Computed values

* K2BaPa2O7 (No. 139): DFT (r2SCAN) average Bader volume of K 21.6 Å³, average Bader volume of Ba 23.5 Å³, average Bader volume of Pa 15.7 Å³, average Bader volume of O 16.9 Å³
* CsPuGeSe4 (No. 2): r2SCAN+rVV10 E_form -1.3 eV per atom
* Cs2Rb2OI2 (No. 139): r2SCAN+rVV10 average Bader volume of Cs 41.2 Å³, average Bader volume of Rb 27.7 Å³, average Bader volume of O 20.2 Å³, average Bader volume of I 60.0 Å³
* MgHf2In (No. 123): DFT (r2SCAN) Vzz(Mg) -1.80 ×10²¹ V/m², (Vxx − Vyy)/Vzz at the Mg site 0.00, absolute value of the nuclear quadrupole coupling constant of magnesium 8.65 MHz, frequency of the uppermost Mg NQR line 2.59 MHz, Vzz(Hf) 14.8 ×10²¹ V/m², (Vxx − Vyy)/Vzz at the Hf site 0.26